First-principles data

With dielectric-dependent range-separated hybrid r²SCAN, we obtain for Zn on Se's site in free-standing monolayer 2H-WSe2 (remark: such values missed their lab check) a (0/+) charge transition level above the VBM of 0.50 eV, a (0/+) charge transition level below the CBM of 2.08 eV, an ε(+1/0) vs. vacuum of -5.27 eV, a (-/0) charge transition level above the VBM of 1.74 eV, a (-/0) charge transition level below the CBM of 0.84 eV and an ε(0/-1) vs. vacuum of -4.03 eV.

With HSE06, we obtain for the Ag_Si defect in alpha-quartz O2Si (P3_221) (remark: less sure for a partly filled d or f shell; the carriers may be the host's own; a charge may not be stable; the host's gap may be too narrow) a (2+/3+) charge transition level above the VBM of 0.46 eV and a (2+/3+) charge transition level below the CBM of 7.37 eV.

Calculations on Ge on Si's site next to Mg on Si's site in 4H-SiC (P63mc) (on the hexagonal site of Si and the quasi-cubic site of Si, net spin 1 μB at charge -1 and 0 μB at charge -2) with HISS (remark: the pair isn't bound at some charges; this method missed its lab check) yield a (2-/-) charge transition level above the VBM of 1.48 eV and a (2-/-) charge transition level below the CBM of 2.20 eV.

Calculations on Si on C's site next to interstitial H in C (Fd-3m) (net spin 1 μB at charge 0 and 0 μB at charge -1, in a metastable form at charge -1) with HISS (remark: the pair isn't bound at some charges; this method missed its lab check) yield a (-/0) charge transition level above the VBM of 4.29 eV and a (-/0) charge transition level below the CBM of 1.73 eV.

With r²SCAN with HSE06 band edges, we obtain for the Cl_i defect in C-type La2O3 (remark: a lower state may be missing; r2SCAN misplaces the host's 4f levels; the host's gap may be too narrow; the guest may have taken a host atom's site) a (-/+) charge transition level above the VBM of 1.22 eV and a (-/+) charge transition level below the CBM of 3.71 eV.

Calculations on Al on As's site in zinc-blende AlAs (F-43m) (net spin 0 μB at charge +4 and 1 μB at charge +3) with r²SCAN (remark: one charge is never the lowest (negative U); one charge would lose its carrier to a band; this method missed its lab check) yield a (3+/4+) charge transition level above the VBM of -0.05 eV and a (3+/4+) charge transition level below the CBM of 1.85 eV.

With DD-r²SCAN, we obtain for the Zn_Sn defect in rutile O2Sn (total magnetization (μB): 3 for q = +1, 2 for q = 0) (remark: the same atoms are lower as another defect) a (0/+) charge transition level above the VBM of 1.18 eV and a (0/+) charge transition level below the CBM of 2.81 eV.

With DD-RSH-CAM, we obtain for the Mo_Mg defect in MgO2Zn (Pmc2_1) (atomically ordered alloy) (remark: less sure for a partly filled d or f shell; the host's gap may be too wide) a (3+/4+) charge transition level above the VBM of 1.56 eV, a (3+/4+) charge transition level below the CBM of 4.17 eV, a (2+/3+) charge transition level above the VBM of 2.20 eV, a (2+/3+) charge transition level below the CBM of 3.53 eV, a (0/2+) charge transition level above the VBM of 4.96 eV and a (0/2+) charge transition level below the CBM of 0.77 eV.

With DD-RSH-CAM, we obtain for the Pt_La defect in rhombohedral AlLaO3 (remark: spin-orbit coupling matters here, and is left out; less sure for a partly filled d or f shell; r2SCAN misplaces the host's 4f levels; the host's gap may be too wide) a (+/3+) charge transition level above the VBM of 1.51 eV, a (+/3+) charge transition level below the CBM of 4.90 eV, a (0/+) charge transition level above the VBM of 2.04 eV, a (0/+) charge transition level below the CBM of 4.38 eV, a (-/0) charge transition level above the VBM of 3.21 eV and a (-/0) charge transition level below the CBM of 3.20 eV.

Calculations on O_i in amorphous InGaZnO4 (at a site where it rests at charge 0 as a peroxide ion, with O bonded to Ga at 2.00 Å, Zn at 2.28 Å, and O bonded to Ga at 1.93 Å, Zn at 2.14 Å, In at 2.43 Å) with HSE06 (remark: a learned potential made the glass; not checked against measurements, and a related check on crystals missed; one site in one model) yield a (2-/0) charge transition level above the VBM of 1.34 eV.

Calculations on the (Vac_P–Cd_Ga) defect complex in zinc-blende GaP (F-43m) (most favourable atomic arrangement for each defect charge) with DD-r²SCAN (remark: not checked against measurements) yield a (-/0) charge transition level above the VBM of 1.51 eV, a linear pressure coefficient of ε(0/-1) − E_VBM of -16 meV/GPa and a pressure dependence of the (0/-1) level depth below EC, d(EC − ET)/dP of -2 meV/GPa.

With DD-r²SCAN, we obtain for the (Sr_Hf–C_O) defect complex in HfO4Zr (Pc) (chemically ordered alloy, most stable configuration at every charge state) (remark: its two charges lie on unlike sites or axes; not checked against measurements) a (2-/-) charge transition level above the VBM of 3.98 eV, a linear pressure coefficient of ε(-1/-2) − E_VBM of 9 meV/GPa and a pressure dependence of the (-1/-2) level depth below EC, d(EC − ET)/dP of 4 meV/GPa.

Calculations on B-site gallium with a neighboring hydrogen adatom in a substrate-free single layer of h-BN with r²SCAN+rVV10+SOC (remark: such values missed their lab check) yield a (0/+) charge transition level above the VBM of 0.47 eV, an ε(+1/0) vs. vacuum of -5.58 eV, a (-/0) charge transition level above the VBM of 2.05 eV and an ε(0/-1) vs. vacuum of -3.99 eV.

Calculations on Au_ad on free-standing ML BiOCl with r²SCAN+rVV10+SOC (remark: depends on the cell's size; the same atoms are lower as another defect; one charge is never the lowest in HSE06 (negative U); such values missed their lab check) yield a (-/0) charge transition level above the VBM of 2.51 eV, a (-/0) charge transition level below the CBM of 0.34 eV and an ε(0/-1) vs. vacuum of -5.23 eV.

With DD-r²SCAN, we obtain for the Pt_Zn defect in zincite (OZn) (total magnetization (μB): 1 for q = +1, 0 for q = 0) (remark: the spin is unsure) a (0/+) charge transition level above the VBM of 2.25 eV and a (0/+) charge transition level below the CBM of 1.10 eV.

Calculations on vanadium at the Si position in sinoite (N2OSi2) (most favourable atomic arrangement for each defect charge) with r²SCAN (remark: not checked against measurements) yield a (0/+) charge transition level above the VBM of 1.39 eV, a linear pressure coefficient of ε(+1/0) − E_VBM of 27 meV/GPa and a pressure dependence of the (+1/0) level depth below EC, d(EC − ET)/dP of 40 meV/GPa.

Calculations on the Mn_i defect in MgSe8Zn7 (F-43m) (atomically ordered alloy) with r²SCAN with HSE06 band edges (remark: a lower state may be missing; less sure for a partly filled d or f shell; the host's gap may be too narrow) yield a (+/2+) charge transition level above the VBM of 1.82 eV and a (+/2+) charge transition level below the CBM of 0.68 eV.

With G0W0@r²SCAN + r²SCAN+rVV10 relaxation energies, we obtain for the C_Pb defect in rock-salt PbSe (remark: a lower state may be missing; spin-orbit coupling matters here, and is left out; not converged with the cell's size; not checked against measurements) a (+/2+) charge transition level above the VBM of 0.73 eV.

With HSE06, we obtain for the Ba_In defect in Al3As4In (P-43m) (atomically ordered alloy) (remark: not checked against measurements) a (0/+) charge transition level above the VBM of 0.41 eV, a (0/+) charge transition level below the CBM of 1.74 eV, a (-/0) charge transition level above the VBM of 0.86 eV and a (-/0) charge transition level below the CBM of 1.29 eV.

With r²SCAN with HSE06 band edges, we obtain for the Re_Y defect in trigonal FOY (remark: spin-orbit coupling matters here, and is left out; less sure for a partly filled d or f shell; the host's gap may be too narrow) a (2-/-) charge transition level above the VBM of 5.43 eV, a (2-/-) charge transition level below the CBM of 1.21 eV, a (3-/2-) charge transition level above the VBM of 5.80 eV and a (3-/2-) charge transition level below the CBM of 0.84 eV.

With r²SCAN with HSE06 band edges, we obtain for Au on Al's site in YAG (Y3Al5O12) (Ia-3d) (on the 24d site with 4 O neighbours at a mean 1.77 Å) (remark: spin-orbit coupling matters here, and is left out; less sure for a partly filled d or f shell; the host's gap may be too narrow) a (0/+) charge transition level above the VBM of 1.64 eV, a (0/+) charge transition level below the CBM of 4.61 eV, a (-/0) charge transition level above the VBM of 2.97 eV, a (-/0) charge transition level below the CBM of 3.29 eV, a (2-/-) charge transition level above the VBM of 3.62 eV and a (2-/-) charge transition level below the CBM of 2.63 eV.

With r²SCAN, we obtain for the (Sn_Hf–N_O) defect complex in m-HfO2 (most favourable atomic arrangement for each defect charge) (remark: its two charges lie on unlike sites or axes; not checked against measurements) a (+/2+) charge transition level above the VBM of 0.95 eV, a linear pressure coefficient of ε(+2/+1) − E_VBM of 2 meV/GPa and a pressure dependence of the (+2/+1) level depth below EC, d(EC − ET)/dP of 3 meV/GPa.

With HSE06 on r²SCAN geometries, we obtain for an Ir atom inserted into amorphous Hf2Si2O5N2 (average of the lowest-energy sites of the cells) (remark: not checked against measurements; a learned potential made the glass) a (+/3+) charge transition level above the VBM of 1.35 eV, a (0/+) charge transition level above the VBM of 2.29 eV and a (-/0) charge transition level above the VBM of 2.52 eV.

With r²SCAN, we obtain for the (Vac_Ge–Sb_Ge) defect complex in diamond-cubic Ge (most favourable atomic arrangement for each defect charge) (remark: the spin is unsure) a (-/0) charge transition level above the VBM of 0.06 eV, a linear pressure coefficient of ε(0/-1) − E_VBM of 0 meV/GPa and a pressure dependence of the (0/-1) level depth below EC, d(EC − ET)/dP of 47 meV/GPa.

With HSE06, we obtain for N adsorbed on free-standing monolayer 1T-SnSe2 (remark: the defect holds the carrier little better than the perfect sheet does; the same atoms are lower as another defect; such values missed their lab check) a (+/2+) charge transition level above the VBM of -0.05 eV, a (+/2+) charge transition level below the CBM of 1.57 eV and an ε(+2/+1) vs. vacuum of -6.63 eV.

Calculations on the Ni_Mo defect in 2H-MoSe2 with DD-RSH-CAM (remark: less sure for a partly filled d or f shell; this method missed its lab check) yield a (-/0) charge transition level above the VBM of 0.47 eV, a (-/0) charge transition level below the CBM of 0.92 eV, a (2-/-) charge transition level above the VBM of 1.08 eV and a (2-/-) charge transition level below the CBM of 0.31 eV.

Calculations on the Ca_Ga defect in AlGa3P4 (P-43m) (atomically ordered alloy) with r²SCAN with HSE06 band edges (remark: this method missed its lab check) yield a (-/0) charge transition level above the VBM of 0.38 eV and a (-/0) charge transition level below the CBM of 1.91 eV.

Calculations on the (Ge_Si–C_Si) defect complex in beta-N4Si3 (net spin moment: 0 μB for charge 0, 1 μB for charge -1, metastable defect configuration for charge 0) with DD-r²SCAN yield a (-/0) charge transition level above the VBM of 4.44 eV and a (-/0) charge transition level below the CBM of 2.51 eV.

With r²SCAN with HSE06 band edges + a hydrogenic model with r²SCAN's band mass, we obtain for the Cu_i defect in rutile GeO2 (P4_2/mnm) (remark: a lower state may be missing; less sure for a partly filled d or f shell; the host's gap may be too narrow) a (0/+) charge transition level above the VBM of 3.73 eV and a (0/+) charge transition level below the CBM of 0.02 eV.

Calculations on the Ge_Zn defect in TeZn (F-43m) (most favourable atomic arrangement for each defect charge) with r²SCAN (remark: not checked against measurements) yield a (+/2+) charge transition level above the VBM of 0.20 eV, a linear pressure coefficient of ε(+2/+1) − E_VBM of -3 meV/GPa and a pressure dependence of the (+2/+1) level depth below EC, d(EC − ET)/dP of 104 meV/GPa.

Calculations on the (H_i–Mn_Ga) defect complex in hexagonal GaN (total magnetization (μB): 4 for q = +1, 5 for q = 0) with HISS (remark: this method missed its lab check) yield a (0/+) charge transition level above the VBM of 1.15 eV and a (0/+) charge transition level below the CBM of 2.91 eV.

With DD-RSH-CAM, we obtain for Ba on Al's site in CuAu-ordered GaAlAs2 (P-4m2) (an ordered alloy) (remark: this method missed its lab check) a (0/+) charge transition level above the VBM of 0.36 eV, a (0/+) charge transition level below the CBM of 1.65 eV, a (-/0) charge transition level above the VBM of 0.83 eV and a (-/0) charge transition level below the CBM of 1.18 eV.